When S substituting for N (site 3 of 4) in WMoN2 (P3m1) (1 in 16) is calculated with r²SCAN+D3(BJ)-ATM, the mean density of states in a window of roughly ±0.4 eV centred on EF is 0.378 states/eV per atom.

When AlIn3 (Pm-3m) is calculated with DFT-LDA (remark: doubtful: the cell and its end members may not have kept one structure), the enthalpy of mixing ΔH_mix with respect to pure Fm-3m aluminum and Fm-3m indium is 103.7 meV atom⁻¹.

We ran BLYP+D3 on a Ca-on-Na substitution in NaHF2 (sodium acid fluoride) (I4/mcm) (on 1 of 8 sublattice sites) and found that its substitution energy is 0.16 eV.

We ran DFT (PBEsol) on Al4As3Bi4In4P (Imm2) and found that its mean P–neighbor distance (4 nearest neighbors) is 2.533 Å.

When the (001) surface of rutile MgF2 (P42/mnm) (10.8 Å film) is calculated with DFT (PBE), the conduction band minimum below the vacuum level is 1.86 eV.

We ran DFT (PBEsol) on a W-on-Ti substitution in Si4TaTi (C2) (on 1 of 5 sublattice sites) and found that its substitution energy is 2.11 eV.

When a neutral Hg monovacancy (site 1 of 3) in CdHg5Te6 (P1) (24-atom simulation cell) is calculated with mBJ, the calculated widest DOS gap near the Fermi level EF is 0.700 eV and the calculated highest occupied to lowest unoccupied eigenvalue gap is 0.000 eV.

When In5GaSe4S2 (Cm) is calculated with PBE+D3(BJ), the lattice constant a is 16.58 Å, the b lattice parameter is 3.937 Å, the length of lattice vector c is 12.20 Å, the mass per unit volume is 5.148 g/cm³, the avg. NN distance rNN is 2.550 Å and the conventional unit cell angle β is 123.9 deg.

When zinc-blende indium monophosphide (F-43m) is calculated with MACE-MPA-0+D3(BJ) (machine-learned potential), the longitudinal sound velocity vl (polycrystalline) is 4.854 km s⁻¹, the polycrystalline shear wave velocity is 2.463 km s⁻¹ and the Debye temperature from elastic constants is 277.6 K. Experimentally, it has a longitudinal speed of sound of 4.99 km/s, a transverse speed of sound of 3.1 km/s and a Debye temperature of 425 K (quoted as acoustic-phonon Debye temperature, approximate).

When GeSiO4 (Pc) is calculated with DFT-LDA, the lattice constant a is 4.974 Å, the b lattice parameter is 5.034 Å and the length of lattice vector c is 8.528 Å.

We ran DFT (PBE) on an Al-on-In substitution in InN4Sc3 (I4/mmm) (on 1 of 4 sublattice sites) and found that its substitution energy is -2.54 eV.

We ran HSE06 hybrid DFT on defect chalcopyrite zinc indium selenide (ε_biaxial = -1%, strain plane (001)) and found that its calculated widest DOS gap near the Fermi level EF is 1.822 eV and its calculated highest occupied to lowest unoccupied eigenvalue gap is 1.822 eV. When unstrained ZnIn2Se4 (defect chalcopyrite, I-4) is measured, the band gap is 1.82 eV (298 K).